DFT results

Na₃Au₃H₄F₂ (Cm) by PET-MAD-S 1.6 (machine-learned potential) → cell volume per atom 14.9 Å³/atom
HgPbS2 (P-4m2) by DFT-PBEsol → cell volume per atom 29.8 Å³/atom